| formula | space group | case | functional | remark | result |
|---|---|---|---|---|---|
| Ba2Cd2As2S | R-3m, No. 166 | neutral vacancy on the sulfur sublattice (V_S) | r2SCAN+rVV10 | - | vacancy-induced change in total magnetic moment 0.85 μB |
| LuSb3Se6 | P21/c, No. 14 | - | r2SCAN+rVV10 | - | computed direct gap E_g^dir 1.26 eV |
| Mg2Ga2Al4O11 | C2/m | - | r2SCAN | - | G 111 GPa; Young's modulus 282 GPa |
| Cu2Al2O5 | Pna21, No. 33 | - | r2SCAN+U | - | ΔH_f -2.15 eV atom⁻¹ |
| (3 0 1)-oriented Ta3Co3GaSiAs surface | C222, No. 21 | spin polarisation off | r2SCAN | - | workfunction 4.36 eV |
| HfTaN3 | Ibca, No. 73 | - | r2SCAN | - | G 125 GPa; Young's modulus 325 GPa |
| (0 0 1)-oriented Zr2GePS2 surface | P-4m2, No. 115 | - | the study of adsorption in HSE06+D4 (starting from r2SCAN's structures) | - | adsorption energy of hydrogen from HSE06 with the D4 dispersion correction 0.76 eV; HSE06-D4 adsorption energy of CO -0.47 eV; HSE06-D4 adsorption energy of H relative to that of CO 1.23 eV |
| Ac2PoO2 | I4/mmm, No. 139 | - | r2SCAN | - | D_calc 9.05 g/cc; energy relative to competing phases -251 meV per atom; cohesive energy E_c 6.17 eV atom⁻¹ |
| Sr2GeSiP4 | I-4 | - | HSEsol | - | ΔH_f -0.71 eV atom⁻¹ |
| Zr2CSb2 | P-3m1, No. 164 | - | r2SCAN | - | K_0 46 GPa |
| Cu2MgSiTe4 | Pc, No. 7 | carriers: holes | HSE06 with spin-orbit coupling where it matters, at 300 K | - | density of states effective mass of holes calculated with the HSE06 hybrid functional 0.44 m0 |
| LiAl2AsS2 | I-4m2, No. 119 | - | r2SCAN+rVV10 | - | G 30 GPa; Young's modulus 77 GPa |
| NiPt6Zn2 | I4/mmm, No. 139 | - | r2SCAN | - | G 81 GPa; Young's modulus 216 GPa |
| Ni8O7 | P-3m1, No. 164 | - | r2SCAN | - | computed bandgap 1.50 eV |
| Ca3Si2Te6 | P-31c | (0001) surface | r2SCAN | - | E_vac − E_VBM 4.30 eV |
| TaNb2O6 | P42/mnm | (100) surface | r2SCAN | perhaps lowered by a distortion | surface energy 1.17 J/m^2 |
| (0001)-oriented HfTi12 surface | P63/m, No. 176 | - | RPBE | on (0001), with the saddle 0.35 eV below the gas | RPBE energy barrier for dissociative chemisorption of H2O(g) 0.00 eV |
| BaSr2Sc6Zr6Sb6S3 | Immm, No. 71 | - | r2SCAN | - | K_0 76 GPa |
| (0 0 1)-oriented Cs5Ge3 surface | C2, No. 5 | - | r2SCAN | - | surface energy 0.08 J/m^2 |
| (1 0 0)-oriented WIr8Tl surface | Cmmm, No. 65 | - | r2SCAN | - | workfunction 5.04 eV |
| PbO2 (plumbic oxide) | I41/amd, No. 141 | - | r2SCAN | - | magnetization M 0.00 μ_B/atom |
| LiAgSc2O4 | P-3m1, No. 164 | - | r2SCAN | - | computed bandgap 3.20 eV |
| AgCu2O4 | P21/c | - | r2SCAN | - | G 38 GPa; Young's modulus 99 GPa |
| TbP (terbium monophosphide) | Fm-3m, No. 225 | (1 0 0) surface | the study of adsorption in HSE06 (starting from r2SCAN's structures) | - | E_ads(H) from HSE06 0.62 eV; ΔE_ads(CO) at the HSE06 level -0.40 eV; atomic hydrogen adsorption energy minus CO adsorption energy with the HSE06 hybrid functional 1.02 eV |